Calculated properties

formula & symmetry & system & functional & remark & ω_max(Γ) [cm-1] & observed \\
\hline
rock salt ZrC & - & uniaxial strain ε = +1% along [111] & PBEsol & without LO-TO splitting & 443 & unstrained ZrC (Fm-3m): zone-centre TO phonon = 13 THz (zone-centre optical mode, TO and LO not distinguished) \\
ZrVSe3Te & P3m1 & - & rVV10 & without LO-TO splitting & 257 & - \\
CaInCl3 & Cmcm & on the lattice of CaInBr3 & PBEsol & without LO-TO splitting & 221 & - \\
Y2Te3 & Fddd & - & r²SCAN & without LO-TO splitting & 188 & - \\
Ba2LiAuAs2 & P-6m2 & +2% biaxial (10-10) strain at constant perpendicular cell length & PET-OMat-S (machine-learned potential) & without LO-TO splitting & 317 & - \\
Ba2ZrGeO6 & Fm-3m & - & r²SCAN & without LO-TO splitting & 754 & - \\
Ba2TaO4 & I4/mmm & - & PBEsol & without LO-TO splitting & 558 & - \\
ScIrGa2 & Cmcm & under uniaxial strain of +3% in the [010] direction, other dimensions fixed & r²SCAN & without LO-TO splitting & 229 & - \\
Ti2CuAl5 & Cmmm & - & PBEsol & without LO-TO splitting & 388 & - \\
NbReMo2Se8 & Pmm2 & - & rVV10 & without LO-TO splitting & 310 & - \\
Cd2ZnTe3 & Cmc2_1 & - & PET-OMat-S (machine-learned potential) & without LO-TO splitting & 173 & - \\
H2InF5 & P1 & - & r²SCAN+D3(BJ) & without LO-TO splitting & 2989 & - \\
NbSi2C3 & Imm2 & - & PBEsol & without LO-TO splitting & 772 & - \\
RbBrF2 & R-3m & - & r²SCAN & without LO-TO splitting & 456 & - \\
Y3Ru2Au & P4/mmm & uniaxial strain ε = +1.5% along [100] & HSE06 & without LO-TO splitting & 215 & - \\
L10 MnNi & P4/mmm & - & HISS & without LO-TO splitting & 261 & - \\